Relaxed structures from a DFT study of these cases:
- P on Si's site with added H near the interface of HfO2/SiO2 on Si0.75Ge0.25(001) strained to Si
- P on Si's site near the interface of HfO2/SiO2 on Si0.75Ge0.25(001) strained to Si

They can include metastable forms and reference structures, such as a clean host or a free molecule. Learned potentials proposed many of the starting structures, and made any amorphous part.

A periodic cell (Ge22H4Hf33O130PSi99, charge -1), relaxed in HSE06:
289
Lattice="10.8885 0 0 0 10.8885 0 1.0626 -0.3853 38.1647" pbc="T T T"
O 2.896 2.66 0.077
O 8.375 8.035 0.141
Si 4.079 3.777 0.245
Si 9.516 9.191 0.228
Si 1.637 1.66 0.336
Si 2.038 6.989 0.298
Si 4.122 9.302 0.302
Si 7.249 6.904 0.427
Si 7.531 1.721 0.501
Si 9.176 3.477 0.51
Si 0.293 8.059 1.518
Si 5.716 2.691 1.628
Si 3.1 5.421 1.64
Ge 2.872 10.854 1.558
Si 8.546 10.854 1.644
Ge 5.637 8.096 1.658
Ge 0.111 2.664 1.777
Ge 8.346 5.301 1.75
Si 4.348 1.279 2.954
Ge 1.607 4.117 3.011
Si 9.865 6.694 2.973
Si 1.578 9.423 2.994
Ge 7.074 9.523 2.994
Si 4.389 6.695 3.116
Si 9.817 1.19 3.181
Si 6.97 3.991 3.153
Ge 2.987 2.639 4.37
Si 8.406 2.61 4.436
Si 0.255 5.41 4.448
Si 2.979 8.089 4.377
Ge 8.46 8.062 4.361
Si 5.67 10.837 4.392
Si 5.705 5.367 4.528
Si 0.312 10.744 4.483
Si 1.649 1.263 5.816
Si 7.044 1.264 5.769
Si 4.323 3.995 5.801
Si 9.799 3.986 5.79
Si 1.64 6.741 5.763
Si 7.1 6.724 5.832
Si 4.355 9.433 5.774
Si 9.804 9.414 5.788
Si 0.277 2.625 7.178
Ge 5.679 2.607 7.162
Ge 2.971 5.363 7.181
Si 8.478 5.369 7.169
Ge 0.262 8.043 7.169
Si 5.726 8.086 7.184
Si 3.034 10.81 7.159
Ge 8.424 10.785 7.157
Si 9.816 1.256 8.549
Ge 7.071 4.022 8.542
Si 4.378 1.211 8.584
Si 1.635 3.962 8.578
Si 4.374 6.714 8.561
Si 9.834 6.668 8.585
Si 7.105 9.402 8.585
Ge 1.638 9.466 8.552
Si 3.038 2.608 9.907
Ge 8.432 2.6 9.945
Si 5.7 5.37 9.943
Si 8.512 8.062 9.934
Si 11.123 10.78 9.946
Si 0.299 5.321 9.959
Ge 3.001 8.066 9.977
Si 5.777 10.772 9.951
Si 1.643 1.245 11.206
Si 7.125 6.713 11.231
Si 4.399 3.948 11.312
Si 9.779 4.008 11.283
Si 4.413 9.448 11.308
Si 7.062 1.256 11.381
Si 1.583 6.72 11.373
Si 9.82 9.42 11.403
Ge 3.041 -0.051 12.625
Ge 11.122 2.552 12.562
Si 3.062 5.384 12.597
Si 8.437 -0.092 12.748
Ge 8.356 5.296 12.681
Ge 5.799 8.052 12.666
Si 5.814 2.682 12.769
Si 11.161 8.052 12.839
P 4.939 6.087 13.668
Ge 1.61 4.036 13.875
Si 9.891 1.153 14.102
Si 4.388 1.326 14.066
Si 9.63 6.714 14.129
Si 1.899 9.319 14.076
Si 7.026 4.066 14.251
Ge 7.062 9.505 14.26
Si 2.707 2.468 15.211
Si 10.902 5.116 15.226
Si 0.712 0.034 15.302
Si 8.755 2.842 15.274
Si 5.202 10.507 15.45
Si 8.085 7.819 15.63
O 1.684 1.29 15.688
O 9.908 3.929 15.81
Si 5.031 6.837 15.79
Si 3.54 8.759 15.781
O 6.632 7.145 16.012
H 0.797 5.737 16.318
O 3.047 3.271 16.588
O 8.119 2.185 16.665
H 5.683 0.116 16.773
O 11.248 10.286 16.782
O 4.729 5.771 16.984
O 8.824 8.058 17.096
O 2.61 8.854 17.165
O 6.393 3.797 17.815
Si 1.257 9.447 17.841
Si 7.72 2.874 18.062
Si 2.545 3.384 18.112
O 10.021 5.954 18.128
O 1.014 3.974 18.229
Si 5.184 4.813 18.198
Si 9.741 7.531 18.324
O 11.168 8.281 18.393
O 9.103 3.576 18.61
O 2.62 1.92 18.777
O 3.773 4.227 18.787
Si 10.439 4.514 18.752
O 1.755 10.332 19.101
O 7.205 1.799 19.162
O 5.859 5.652 19.421
Si 1.972 0.878 19.802
O 8.953 7.784 19.761
O 6.565 10.276 20.129
O 11.395 1.494 20.157
O 10.644 4.759 20.335
Si 7.393 0.782 20.391
O 9.003 0.514 20.509
Si 6.286 5.322 20.937
O 2.853 0.727 21.143
Si 10.256 1.204 21.227
O 7.739 4.717 21.277
Si 9.141 8.094 21.337
Hf 5.929 8.963 21.426
O 5.194 4.298 21.596
O 6.266 6.809 21.619
O 10.292 9.076 21.698
O 6.978 1.353 21.837
O 3.166 5.898 21.798
Hf 9.653 4.599 21.952
O 9.906 2.558 22.118
O 4.091 8.375 22.064
O 7.784 8.672 22.143
O 9.282 6.71 22.236
O 1.494 7.864 22.266
O 2.782 3.282 22.384
Si 3.807 4.516 22.353
O 10.834 0.391 22.51
Si 2.941 7.325 22.503
O 5.32 10.4 22.738
Hf 3.103 1.182 23.043
O 11.212 4.92 23.302
Hf 11.497 9.369 23.251
Hf 7.496 6.741 23.422
O 2.501 10.091 23.5
Hf 6.468 0.973 23.723
O 4.845 2.106 23.818
O 1.474 1.926 23.873
O 6.393 5.143 23.941
O 3.747 4.783 23.996
Hf 10.333 1.659 24.126
O 8.777 4.952 24.086
O 8.297 2.079 24.195
O 3.252 7.338 24.182
O 5.808 7.714 24.192
Hf 1.785 3.932 24.331
Hf 4.37 9.292 24.256
O 11.369 7.926 24.766
O 10.566 -0.177 24.894
Hf 10.335 6.123 24.862
O 8.627 7.501 24.93
O 6.152 10.222 25.039
Hf 7.419 3.719 25.123
Hf 4.972 6.039 25.127
O 3.661 0.481 25.284
O 10.936 3.182 25.428
O 1.292 5.59 25.606
O 6.495 1.738 25.771
O 2.658 3.095 26.038
O 5.532 4.141 26.01
Hf 4.528 2.308 26.137
Hf 2.061 7.417 26.101
O 3.635 8.843 26.158
O 6.622 6.317 26.489
O 3.664 6.116 26.651
O 8.546 9.788 26.681
O 9.717 6.069 26.755
Hf 6.73 -0.23 26.91
Hf 8.219 7.616 26.933
Hf 10.444 10.499 26.924
O 1.405 0.842 27.029
O 7.927 3.791 27.034
O 1.178 9.174 27.015
Hf 2.952 10.51 27.059
O 9.883 1.531 27.171
Hf 0.885 2.776 27.29
O 4.716 0.716 27.564
O 6.436 8.82 27.734
Hf 6.417 4.882 27.984
O 4.963 3.296 28.244
O 1.819 6.977 28.198
O 9.855 7.961 28.235
O 7.288 1.088 28.363
O 10.335 3.965 28.355
Hf 8.812 2.543 28.517
O 2.236 3.826 28.462
Hf 3.193 5.596 28.611
O 7.921 6.154 28.687
Hf 9.858 5.895 28.907
O 5.114 6.302 28.983
O 2.695 9.725 29.023
O 10.549 10.385 29.018
Hf 11.607 8.561 29.132
Hf 5.611 1.745 29.389
O 0.887 1.914 29.517
Hf 5.717 8.266 29.544
O 7.213 3.466 29.555
O 5.386 10.439 29.872
O 3.696 1.483 30.041
Hf 2.347 2.974 30.343
O 11.014 6.949 30.267
O 9.226 1.915 30.408
O 2.908 5.096 30.516
O 7.311 8.153 30.549
Hf 10.847 0.527 30.729
Hf 3.554 10.339 30.669
O 9.486 4.661 30.92
O 4.338 8.425 31.015
O 11.714 9.375 31.039
O 5.801 2.506 31.395
Hf 7.876 3.252 31.541
O 1.914 0.838 31.753
O 1.033 3.703 31.779
Si 10.544 4.487 32.117
Si 7.67 8.401 32.102
O 3.465 3.371 32.227
O 7.043 4.934 32.246
Hf 11.121 7.861 32.299
O 9.84 0.124 32.417
O 2.357 7.203 32.413
O 9.132 7.852 32.359
O 7.434 9.957 32.435
Hf 2.475 5.178 32.6
Si 4.792 2.59 32.677
O 7.765 1.708 32.765
O 11.203 5.803 32.767
O 3.189 9.826 32.831
O 6.471 7.599 32.945
O 4.224 1.105 33.031
Si 8.369 0.252 33.06
Si 2.718 0.461 33.136
O 4.709 5.946 33.099
Hf 4.021 7.934 33.117
O 9.771 3.552 33.226
Si 6.354 5.941 33.267
O 5.405 3.289 34.013
O 11.161 8.686 34.099
O 1.906 0.748 34.46
O 2.43 5.172 34.554
O 8.231 0.04 34.675
O 7.171 5.828 34.671
Si 9.981 3.39 34.888
O 3.395 7.582 34.965
O 11.507 2.84 35.232
O 8.793 2.452 35.408
O 9.619 4.864 35.421
O 9.253 7.42 35.409
O 3.477 2.495 35.488
Si 5.103 2.751 35.543
Si 10.748 8.09 35.534
Si 1.952 1.909 35.604
Si 8.479 6.016 35.633
Si 2.433 6.407 35.594
Si 7.8 1.198 35.715
O 6.191 1.527 35.652
O 11.814 6.925 35.862
O 5.449 3.724 36.799
O 10.827 9.143 36.792
O 1.884 1.194 37.05
O 2.848 5.823 37.051
O 7.878 5.924 37.13
O 8.13 0.72 37.207
H 10.714 3.521 37.346
H 5.843 9.489 37.262
O 4.077 7.82 37.976

A periodic cell (Ge22H4Hf33O130Si100), relaxed in r2SCAN:
289
Lattice="10.8885 0 0 0 10.8885 0 1.0626 -0.3853 38.1647" pbc="T T T"
O 2.904 2.652 0.056
O 8.379 8.028 0.121
Si 4.09 3.771 0.219
Si 9.524 9.184 0.206
Si 1.641 1.654 0.307
Si 2.047 6.965 0.28
Si 4.137 9.282 0.273
Si 7.258 6.888 0.402
Si 7.548 1.71 0.467
Si 9.199 3.47 0.475
Si 0.302 8.045 1.489
Ge 2.881 10.839 1.517
Si 5.729 2.678 1.593
Si 3.112 5.402 1.626
Ge 5.65 8.079 1.635
Si 8.556 10.843 1.623
Ge 8.36 5.286 1.718
Ge 0.123 2.65 1.756
Si 4.357 1.262 2.916
Si 9.874 6.679 2.944
Ge 1.62 4.095 2.99
Si 1.592 9.408 2.958
Ge 7.086 9.505 2.967
Si 6.983 3.977 3.117
Si 4.405 6.678 3.094
Si 9.828 1.177 3.158
Ge 2.999 2.615 4.343
Ge 8.472 8.044 4.336
Si 2.989 8.069 4.345
Si 8.41 2.596 4.406
Si 0.266 5.393 4.419
Si 5.676 10.817 4.359
Si 5.722 5.343 4.505
Si 0.324 10.723 4.452
Si 7.051 1.246 5.735
Si 1.654 6.72 5.733
Si 4.366 9.408 5.74
Si 1.663 1.237 5.786
Si 4.338 3.965 5.776
Si 9.805 3.968 5.755
Si 7.12 6.701 5.808
Si 9.82 9.391 5.763
Si 0.277 2.602 7.134
Ge 5.683 2.567 7.142
Ge 2.986 5.34 7.146
Ge 0.281 8.02 7.144
Si 3.04 10.772 7.129
Ge 8.435 10.771 7.115
Si 8.502 5.348 7.153
Si 5.737 8.061 7.15
Si 9.822 1.236 8.514
Si 1.627 3.946 8.524
Ge 7.076 3.997 8.501
Si 4.378 6.697 8.529
Ge 1.649 9.436 8.539
Si 7.11 9.395 8.534
Si 4.376 1.163 8.56
Si 9.861 6.655 8.573
Si 2.994 2.556 9.837
Ge 8.434 2.576 9.906
Si 5.708 5.342 9.898
Si 8.528 8.077 9.88
Si 5.762 10.705 9.94
Si 11.127 10.759 9.919
Si 0.346 5.311 9.952
Ge 3.021 8.037 9.97
Si 7.145 6.724 11.15
Si 1.653 1.196 11.199
Si 4.36 3.882 11.198
Si 9.832 3.95 11.23
Si 7.096 1.176 11.322
Si 1.677 6.666 11.402
Si 4.452 9.345 11.35
Si 9.842 9.394 11.381
Ge 8.46 5.364 12.547
Ge 3.053 -0.1 12.622
Ge 11.123 2.507 12.563
Si 5.728 2.573 12.614
Si 3.123 5.253 12.64
Ge 5.843 7.924 12.73
Si 8.437 10.755 12.748
Si 11.193 8.032 12.819
Ge 1.553 4.01 13.884
Si 6.879 4.175 13.874
Si 5.042 5.912 13.875
Si 4.341 1.336 14.067
Si 9.757 1.253 14.1
Si 9.612 6.769 14.119
Si 1.824 9.373 14.096
Ge 7.045 9.493 14.257
Si 2.669 2.497 15.247
Si 10.853 5.157 15.203
Si 8.55 2.997 15.273
Si 0.608 0.108 15.368
Si 5.198 10.535 15.442
O 1.649 1.314 15.733
O 9.744 4.036 15.742
Si 8.07 7.867 15.683
Si 3.517 8.814 15.812
Si 5.026 6.882 15.947
O 6.65 7.177 16.159
H 0.749 5.724 16.32
O 7.949 2.306 16.63
O 3.049 3.308 16.609
H 5.698 0.139 16.759
O 11.19 10.319 16.833
O 8.876 8.107 17.099
O 4.654 5.915 17.196
O 2.59 8.938 17.185
O 6.324 3.875 17.843
Si 1.225 9.48 17.889
Si 7.64 2.934 18.099
Si 2.512 3.387 18.138
O 9.991 5.957 18.124
O 0.968 3.962 18.204
Si 5.12 4.866 18.327
Si 9.743 7.538 18.354
O 11.183 8.266 18.412
O 9.067 3.584 18.584
O 2.592 1.902 18.753
Si 10.407 4.52 18.768
O 3.714 4.228 18.863
O 7.151 1.822 19.162
O 1.698 10.349 19.158
O 5.832 5.672 19.53
Si 1.96 0.902 19.841
O 8.936 7.791 19.772
O 6.571 10.292 20.146
O 11.4 1.555 20.195
O 10.634 4.761 20.341
Si 7.382 0.81 20.407
O 9.002 0.574 20.49
Si 6.312 5.321 21.027
O 2.87 0.747 21.157
Si 10.249 1.238 21.254
O 7.77 4.692 21.284
Si 9.15 8.117 21.353
Hf 5.947 8.984 21.466
O 10.331 9.088 21.649
O 5.226 4.274 21.661
O 6.315 6.819 21.684
O 3.204 5.894 21.805
O 6.976 1.389 21.851
Hf 9.672 4.62 21.995
O 4.105 8.378 22.06
O 9.911 2.586 22.156
O 7.813 8.721 22.176
O 9.289 6.733 22.252
O 1.505 7.851 22.27
O 2.786 3.281 22.4
Si 3.822 4.509 22.386
O 10.812 0.395 22.523
Si 2.959 7.322 22.51
O 5.312 10.43 22.749
Hf 3.121 1.185 23.071
Hf 11.504 9.365 23.248
O 11.248 4.952 23.312
Hf 7.525 6.779 23.48
O 2.498 10.089 23.499
Hf 6.478 0.991 23.746
O 4.859 2.133 23.84
O 1.481 1.914 23.895
O 6.416 5.164 23.948
O 3.755 4.785 24.025
O 8.802 4.969 24.108
Hf 10.338 1.648 24.166
O 8.309 2.083 24.209
O 3.273 7.343 24.191
O 5.826 7.744 24.216
Hf 1.795 3.93 24.345
Hf 4.374 9.309 24.278
O 11.396 7.923 24.769
O 10.578 -0.201 24.901
Hf 10.363 6.127 24.898
O 8.67 7.537 24.966
O 6.172 10.23 25.042
Hf 7.435 3.728 25.134
Hf 4.986 6.055 25.137
O 3.678 0.471 25.272
O 10.941 3.202 25.436
O 1.319 5.585 25.64
O 6.511 1.743 25.794
O 2.672 3.092 26.05
O 5.546 4.149 26.014
Hf 2.08 7.421 26.115
Hf 4.544 2.321 26.16
O 3.659 8.843 26.178
O 6.649 6.318 26.49
O 3.69 6.12 26.665
O 8.552 9.791 26.7
O 9.738 6.066 26.782
Hf 6.735 -0.232 26.921
Hf 10.451 10.491 26.933
O 1.413 0.844 27.021
O 7.952 3.796 27.038
Hf 8.233 7.628 26.963
O 1.189 9.17 27.021
O 9.884 1.529 27.148
Hf 2.962 10.515 27.066
Hf 0.9 2.78 27.299
O 4.724 0.708 27.572
O 6.437 8.811 27.734
Hf 6.431 4.882 27.991
O 4.974 3.283 28.236
O 1.838 6.982 28.213
O 9.861 7.97 28.26
O 7.306 1.079 28.376
O 10.352 3.959 28.364
Hf 8.829 2.535 28.516
O 2.253 3.829 28.465
Hf 3.208 5.598 28.621
O 7.93 6.151 28.704
Hf 9.867 5.885 28.93
O 5.135 6.291 28.992
O 2.701 9.73 29.024
O 10.558 10.393 29.026
Hf 11.62 8.56 29.143
Hf 5.626 1.74 29.395
O 0.9 1.912 29.5
Hf 5.723 8.254 29.546
O 7.225 3.464 29.55
O 5.404 10.435 29.884
O 3.706 1.479 30.04
Hf 2.358 2.968 30.342
O 11.035 6.94 30.279
O 9.248 1.924 30.415
O 2.933 5.095 30.527
O 7.325 8.132 30.541
Hf 10.863 0.531 30.734
Hf 3.566 10.333 30.67
O 9.485 4.682 30.901
O 4.336 8.409 31.009
O 11.732 9.376 31.048
O 5.803 2.515 31.386
Hf 7.883 3.252 31.537
O 1.923 0.847 31.749
O 1.026 3.702 31.764
Si 10.54 4.494 32.101
Si 7.669 8.391 32.099
O 3.455 3.354 32.241
O 7.045 4.937 32.224
Hf 11.126 7.859 32.297
O 9.844 0.117 32.415
O 2.353 7.197 32.412
O 9.133 7.843 32.372
O 7.429 9.952 32.414
Hf 2.472 5.17 32.597
Si 4.797 2.586 32.672
O 7.755 1.702 32.76
O 11.195 5.799 32.782
O 3.189 9.816 32.83
O 6.461 7.595 32.94
Si 8.365 0.244 33.045
O 4.242 1.094 33.034
Si 2.728 0.456 33.131
O 4.698 5.928 33.09
Hf 4.019 7.926 33.112
O 9.747 3.546 33.195
Si 6.346 5.932 33.252
O 5.422 3.294 34.002
O 11.181 8.689 34.097
O 1.91 0.738 34.456
O 2.423 5.144 34.555
O 8.227 0.026 34.662
O 7.167 5.813 34.658
Si 9.971 3.385 34.857
O 3.391 7.563 34.966
O 11.499 2.837 35.2
O 8.781 2.454 35.397
O 9.628 4.864 35.398
O 9.25 7.421 35.398
O 3.477 2.504 35.476
Si 5.105 2.754 35.526
Si 10.752 8.083 35.521
Si 1.948 1.916 35.58
Si 8.481 6.01 35.608
Si 2.426 6.386 35.588
Si 7.794 1.189 35.695
O 6.183 1.52 35.654
O 11.808 6.91 35.871
O 5.456 3.736 36.781
O 10.832 9.147 36.777
O 1.872 1.206 37.034
O 2.849 5.789 37.043
O 7.882 5.906 37.112
O 8.139 0.696 37.185
H 5.863 9.463 37.233
H 10.757 3.528 37.323
O 4.095 7.791 37.957

A periodic cell (Ge22H5Hf33O130PSi99), relaxed in r2SCAN:
290
Lattice="10.8885 0 0 0 10.8885 0 1.0626 -0.3853 38.1647" pbc="T T T"
O 2.838 2.749 0.08
O 8.306 8.12 0.131
Si 4.043 3.846 0.231
Si 9.471 9.255 0.21
Si 1.588 1.734 0.33
Si 1.992 7.041 0.299
Si 4.064 9.372 0.289
Si 7.199 6.966 0.408
Si 7.497 1.786 0.492
Si 9.136 3.554 0.493
Ge 2.818 0.039 1.546
Si 0.237 8.119 1.506
Si 8.506 0.033 1.642
Si 5.67 2.755 1.613
Si 3.062 5.488 1.645
Ge 5.581 8.162 1.639
Ge 8.295 5.372 1.739
Ge 0.06 2.734 1.77
Si 4.286 1.355 2.942
Ge 1.55 4.19 3.004
Si 9.801 6.77 2.968
Si 1.513 9.502 2.977
Ge 7.013 9.594 2.978
Si 6.907 4.071 3.14
Si 4.329 6.785 3.118
Si 9.759 1.273 3.181
Si 5.604 0.021 4.378
Ge 2.925 2.713 4.363
Si 8.337 2.693 4.433
Si 0.192 5.485 4.441
Ge 8.395 8.137 4.355
Si 2.903 8.177 4.377
Si 5.642 5.448 4.523
Si 0.249 10.82 4.477
Si 1.581 1.344 5.809
Si 6.966 1.346 5.759
Si 4.247 4.08 5.794
Si 9.725 4.074 5.787
Si 1.557 6.83 5.763
Si 7.036 6.805 5.832
Si 4.278 9.526 5.773
Si 9.732 9.495 5.784
Ge 8.342 -0.022 7.143
Si 2.957 0.016 7.173
Si 0.201 2.708 7.163
Ge 5.604 2.695 7.153
Si 8.405 5.449 7.185
Ge 2.889 5.452 7.171
Ge 11.057 8.12 7.18
Si 5.648 8.169 7.168
Si 9.726 1.347 8.526
Si 4.308 6.79 8.544
Ge 1.56 9.539 8.549
Si 4.286 1.344 8.593
Si 1.522 4.079 8.565
Ge 6.99 4.095 8.552
Si 9.721 6.771 8.621
Si 7.002 9.502 8.569
Si 5.683 -0.006 9.938
Si 11.02 -0.026 9.911
Si 2.934 2.763 9.905
Ge 8.364 2.683 9.955
Si 11.074 5.408 9.988
Si 5.629 5.457 9.951
Ge 2.949 8.134 9.957
Si 8.345 8.147 9.959
Si 1.532 1.367 11.133
Si 4.306 4.087 11.347
Si 9.641 4.115 11.337
Si 7.007 6.768 11.321
Si 4.353 9.525 11.284
Si 7.005 1.315 11.384
Si 1.56 6.775 11.354
Si 9.691 9.508 11.359
Ge 2.918 0.049 12.499
Ge 11.036 2.645 12.533
Si 5.625 2.671 12.723
Si 2.981 5.483 12.732
Si 11.071 8.133 12.702
Ge 5.693 8.167 12.737
Si 8.336 -0.048 12.801
Ge 8.169 5.324 12.821
Ge 1.536 4.04 13.9
Si 1.631 9.538 13.887
Si 4.245 1.282 14.03
Si 9.682 6.773 14.028
Si 9.773 1.296 14.063
Si 4.24 6.918 14.197
Ge 7.016 9.509 14.354
Si 6.688 3.771 14.534
Si 2.629 2.462 15.219
Si 10.877 5.189 15.228
Si 0.541 0.145 15.301
Si 8.715 2.891 15.393
Si 3.254 8.763 15.394
Si 5.039 10.416 15.401
H 5.77 3.068 15.544
P 5.817 5.759 15.452
Si 8.252 7.802 15.589
O 1.564 1.34 15.762
O 9.784 4.079 15.815
O 7.009 6.706 15.862
H 0.757 5.807 16.33
O 3.072 3.278 16.556
O 11.161 10.226 16.712
H 5.277 -0.016 16.8
O 8.307 2.092 16.772
O 5.107 5.515 16.856
O 2.463 8.646 16.859
O 8.849 7.99 17.115
Si 1.248 9.36 17.697
O 6.625 3.688 17.951
Si 2.639 3.359 18.107
Si 7.926 2.737 18.203
Si 5.384 4.675 18.248
O 10.05 5.885 18.186
O 1.133 3.989 18.266
Si 9.765 7.469 18.363
O 11.183 8.245 18.381
O 9.303 3.443 18.728
O 3.914 4.184 18.733
O 2.718 1.89 18.752
Si 10.565 4.488 18.848
O 1.923 10.268 18.856
O 7.356 1.627 19.21
O 5.957 5.608 19.436
Si 2.07 0.761 19.695
O 8.977 7.727 19.788
O 0.584 1.319 20.067
O 6.655 10.117 20.147
Si 7.519 0.592 20.431
O 10.787 4.764 20.415
O 9.125 0.315 20.535
O 2.932 0.565 21.044
Si 6.392 5.22 20.957
Si 10.38 1.064 21.204
O 7.837 4.563 21.218
Si 9.189 8.004 21.377
Hf 5.995 8.836 21.477
O 5.288 4.184 21.58
O 6.382 6.69 21.661
O 10.368 8.965 21.712
O 3.25 5.77 21.815
O 7.106 1.207 21.855
Hf 9.721 4.486 21.989
O 4.146 8.246 22.036
O 10.017 2.44 22.059
O 9.319 6.601 22.244
O 7.856 8.597 22.21
O 2.868 3.146 22.319
Si 3.893 4.38 22.345
O 1.547 7.71 22.3
O 10.999 0.288 22.489
Si 3.011 7.198 22.522
O 5.373 10.302 22.747
Hf 3.159 1.04 22.952
O 11.291 4.825 23.308
Hf 0.681 9.243 23.27
Hf 7.577 6.655 23.493
O 2.569 9.966 23.451
Hf 6.578 0.852 23.729
O 4.909 1.974 23.761
O 1.584 1.819 23.872
O 3.837 4.617 24.001
O 6.468 5.024 23.97
Hf 10.427 1.547 24.114
O 8.857 4.875 24.105
O 8.406 1.995 24.184
O 3.34 7.22 24.199
O 5.873 7.629 24.197
Hf 1.846 3.833 24.327
Hf 4.426 9.203 24.289
O 11.457 7.835 24.808
Hf 10.425 6.041 24.893
O 8.724 7.461 24.949
O 10.63 10.608 24.89
Hf 5.036 5.933 25.139
O 6.214 10.144 25.064
O 3.714 0.341 25.216
Hf 7.5 3.62 25.171
O 11.001 3.076 25.413
O 1.376 5.485 25.624
O 6.58 1.673 25.726
Hf 4.541 2.203 25.895
O 2.714 3.013 26.05
O 5.583 4.018 26.078
Hf 2.148 7.321 26.164
O 3.709 8.775 26.19
O 6.697 6.27 26.478
O 3.754 6.028 26.661
O 8.597 9.771 26.688
O 9.786 5.997 26.767
Hf 6.808 -0.25 26.932
Hf 8.292 7.587 26.947
Hf 10.516 10.424 26.945
O 1.452 0.777 27.003
O 1.271 9.119 27.025
O 7.992 3.758 27.064
Hf 3.012 10.473 27.066
O 9.921 1.456 27.19
Hf 0.932 2.716 27.312
O 4.688 0.877 27.515
O 6.492 8.804 27.72
Hf 6.503 4.912 28.047
O 1.937 6.902 28.226
O 9.963 7.941 28.185
O 7.266 1.127 28.36
O 10.386 3.913 28.358
Hf 8.872 2.495 28.538
O 2.239 3.784 28.472
O 4.902 3.65 28.592
Hf 3.366 5.469 28.645
O 8.014 6.168 28.705
Hf 9.947 5.851 28.912
O 5.215 6.376 29.003
O 2.761 9.718 29.025
O 10.614 10.332 29.028
Hf 0.824 8.508 29.137
Hf 5.595 1.876 29.366
O 0.918 1.863 29.502
O 7.292 3.467 29.561
Hf 5.758 8.315 29.55
O 5.406 10.471 29.815
O 3.725 1.5 30.052
O 11.064 6.93 30.272
O 9.274 1.879 30.43
Hf 2.351 2.962 30.355
O 2.902 5.103 30.533
O 7.373 8.186 30.528
Hf 10.893 0.485 30.741
Hf 3.603 10.354 30.677
O 9.529 4.662 30.892
O 4.393 8.459 31.045
O 0.906 9.354 31.045
O 5.843 2.501 31.395
Hf 7.922 3.238 31.554
O 1.94 0.848 31.754
O 1.046 3.681 31.804
Si 10.567 4.495 32.111
Si 7.701 8.393 32.097
O 3.492 3.371 32.226
O 7.063 4.922 32.226
Hf 11.154 7.861 32.303
O 9.871 0.085 32.429
O 2.382 7.204 32.416
O 9.162 7.832 32.362
O 7.452 9.943 32.459
Hf 2.504 5.175 32.613
Si 4.823 2.593 32.671
O 7.795 1.695 32.781
O 11.224 5.804 32.779
O 6.489 7.582 32.915
O 3.202 9.827 32.854
O 4.253 1.106 33.035
Si 8.398 0.235 33.073
Si 2.739 0.466 33.144
O 4.712 5.933 33.091
Hf 4.042 7.941 33.121
O 9.744 3.575 33.207
Si 6.362 5.928 33.244
O 5.429 3.309 34.005
O 11.185 8.709 34.094
O 1.912 0.768 34.46
O 2.429 5.173 34.573
O 8.251 0.047 34.695
O 7.171 5.824 34.657
Si 9.966 3.418 34.871
O 3.403 7.585 34.975
O 11.494 2.871 35.206
O 8.774 2.488 35.407
O 9.624 4.897 35.412
O 9.245 7.451 35.396
O 3.475 2.527 35.478
Si 5.102 2.781 35.532
Si 10.745 8.119 35.524
Si 1.942 1.948 35.584
Si 8.475 6.042 35.615
Si 2.426 6.421 35.6
Si 7.793 1.22 35.709
O 6.18 1.547 35.658
O 11.807 6.951 35.875
O 5.436 3.769 36.788
O 10.806 9.187 36.777
O 1.845 1.254 37.044
O 2.832 5.842 37.067
O 7.861 5.96 37.115
O 8.115 0.751 37.211
H 5.782 9.56 37.248
H 10.696 3.604 37.338
O 4.014 7.888 37.974
